Calculated properties

HfAuAgZn (F-43m), lattice parameters set to HfAuCuZn values by SCAN -> density of states within about 0.2 eV of the Fermi level 0.291 states/eV per atom, mean Fermi velocity 6.800 10⁵ m/s
Ta₂GaB (P6₃/mmc) by SCAN -> density of states within about 0.2 eV of the Fermi level 0.202 states/eV per atom
AgGa₃ (P4/mmm) by HSE06 -> density of states within about 0.2 eV of the Fermi level 0.331 states/eV per atom, mean Fermi velocity 15.04 10⁵ m/s
AgIBr₆ (Fm-3m) by PBEsol -> density of states within about 0.2 eV of the Fermi level 0.325 states/eV per atom, shear modulus (Hill average) 8.73 GPa, Young's modulus (Hill average) 23.86 GPa, elastic constant C11 64.99 GPa, elastic constant C12 12.07 GPa, elastic constant C44 3.21 GPa
MgLaCu₂P₂ (P-3m1) by LDA -> density of states within about 0.2 eV of the Fermi level 0.272 states/eV per atom
Au2CrO2 (P-3m1) by r2SCAN+rVV10 (remark: doubtful) -> density of states within about 0.2 eV of the Fermi level 0.363 states/eV per atom
Zr2GaSb3 (P-4m2), +3.6% shear strain between [100] and [001] by HSE06 -> density of states within about 0.2 eV of the Fermi level 0.292 states/eV per atom, energy relative to the unstrained cell 6.328 meV/atom, shear stress 2.500 GPa
LaAl3 (Pm-3m) by WC+SOC (remark: doubtful) -> density of states within about 0.2 eV of the Fermi level 0.490 states/eV per atom, mean Fermi velocity 5.599 10⁵ m/s
NiRu₃ (C2/m) by PBEsol+SOC -> density of states within about 0.2 eV of the Fermi level 1.187 states/eV per atom
TiW (Cmm2) by r2SCAN+SOC -> density of states within about 0.2 eV of the Fermi level 1.261 states/eV per atom
HfNiTi2Si4 (Pm) by AM05 (remark: doubtful: it relaxed to a cell whose proportions differ from the given one's by over 8%) -> density of states within about 0.2 eV of the Fermi level 0.581 states/eV per atom
Hf2S3Te (P3m1) by r2SCAN+rVV10 -> density of states within about 0.2 eV of the Fermi level 0.201 states/eV per atom
TiIrPtAu (Pmmm) by PBEsol -> density of states within about 0.2 eV of the Fermi level 0.397 states/eV per atom, mean Fermi velocity 2.869 10⁵ m/s
IrCu (P4mm) by r²SCAN -> density of states within about 0.2 eV of the Fermi level 0.905 states/eV per atom, Drude plasma energy (mean over directions) 5.193 eV, Drude plasma energy (in the basal plane) 5.654 eV, Drude plasma energy (along c) 4.120 eV, resistivity times mean free path, ρλ (mean over directions) 8.891 10⁻¹⁶ Ω m², resistivity times mean free path, ρλ (in the basal plane) 7.361 10⁻¹⁶ Ω m²
KCsAl₂Si₂ (P4mm) by PBEsol -> density of states within about 0.2 eV of the Fermi level 0.122 states/eV per atom
Ca₂PdAgP₂ (P-6m2), lattice parameters set to Ca₂PdCuP₂ values by r²SCAN -> density of states within about 0.2 eV of the Fermi level 0.158 states/eV per atom, Drude plasma energy (mean over directions) 4.247 eV, Drude plasma energy (in the basal plane) 5.200 eV, Drude plasma energy (along c) 0.172 eV, resistivity times mean free path, ρλ (mean over directions) 24.80 10⁻¹⁶ Ω m², resistivity times mean free path, ρλ (in the basal plane) 16.54 10⁻¹⁶ Ω m²
Fe₂CoSn₃ (Cmmm) by LDA (VWN) (remark: doubtful: the result may owe much to the strain of another method's geometry) -> density of states within about 0.2 eV of the Fermi level 1.202 states/eV per atom, spin polarisation near the Fermi level -53.15 %, largest spin moment on one atom 1.666 μB
Zr₂HgN (Cmcm), lattice parameters set to Zr₂ZnN values by r2SCAN+D3(BJ)+SOC -> density of states within about 0.2 eV of the Fermi level 0.411 states/eV per atom
BaZn₂Si₂ (I4/mmm) by TM -> density of states within about 0.2 eV of the Fermi level 0.176 states/eV per atom
HfPdAgAl (F-43m), lattice parameters set to HfPdAgIn values by vdW-DF-cx -> density of states within about 0.2 eV of the Fermi level 0.425 states/eV per atom, mean Fermi velocity 5.184 10⁵ m/s
Cu₃SbTe₄ (I-42m) by AM05 -> density of states within about 0.2 eV of the Fermi level 0.407 states/eV per atom
Zr₃TaSi₄ (Pm) by LDA -> density of states within about 0.2 eV of the Fermi level 0.390 states/eV per atom
NiAs-type titanium monoselenide (P6₃/mmc), under biaxial strain of +2% in the (11-20) plane, other dimensions fixed by HSE06 -> density of states within about 0.2 eV of the Fermi level 0.335 states/eV per atom, energy relative to the unstrained cell 12.00 meV/atom, mean in-plane stress, positive in tension 5.738 GPa
Cr₃Ru (Immm) by optPBE-vdW -> density of states within about 0.2 eV of the Fermi level 1.165 states/eV per atom, mean Fermi velocity 3.169 10⁵ m/s
Mo₂Zn₂C (P6₃/mmc) by BEEF-vdW -> density of states within about 0.2 eV of the Fermi level 0.803 states/eV per atom
NiAg₂Cu₃ (P2/m) by optB86b-vdW -> density of states within about 0.2 eV of the Fermi level 0.429 states/eV per atom
YHfGe (P4/nmm) by r2SCAN+SOC -> density of states within about 0.2 eV of the Fermi level 0.659 states/eV per atom
Hf₃IrAl₃Si₂ (P-62m) by optB88-vdW -> density of states within about 0.2 eV of the Fermi level 0.723 states/eV per atom
SrCuBi (P-6m2) by rMS-RPBEl -> density of states within about 0.2 eV of the Fermi level 0.256 states/eV per atom, mean Fermi velocity 3.868 10⁵ m/s
ZrRhPdAg (Pmmm) by HSE06 -> density of states within about 0.2 eV of the Fermi level 0.152 states/eV per atom, mean Fermi velocity 4.996 10⁵ m/s
CaScZn₄ (F-43m) by r²SCAN -> density of states within about 0.2 eV of the Fermi level 0.457 states/eV per atom, Drude plasma energy (mean over directions) 4.938 eV, resistivity times mean free path, ρλ (mean over directions) 12.49 10⁻¹⁶ Ω m²
rock-salt scandium monosulfide, -1.5% [001] uniaxial strain by PBEsol -> density of states within about 0.2 eV of the Fermi level 0.496 states/eV per atom, mean Fermi velocity 7.612 10⁵ m/s, energy relative to the unstrained cell 3.560 meV/atom, uniaxial stress, positive in tension -4.531 GPa